formula, system, functional, scandium–nitrogen separation along the bond to the leaving group [Å], imag. freq. (abs. value) [cm^-1]
the transition state in the aqueous cleavage of the Sc-N bond of ScF2(H2O)-NHSc(OH)2(H2O) (a cluster model of ScN) by acid hydrolysis with H3O⁺, "3 further explicit waters, etchant at 1 mol/L, hydrolysis; at this point: Sc-N breaks and H transfer", B3LYP-D4/C-PCM, 2.910, 168
transition state for cleaving the Sc-N bond of the ScCl₂(H₂O)-NHSc(OH)₂(H₂O) cluster model of ScN with water in aqueous solution, "3 further explicit waters, in pure water, hydrolysis; at this point: Sc-N breaks and H transfer", B3LYP-D4/C-PCM, 2.589, 1112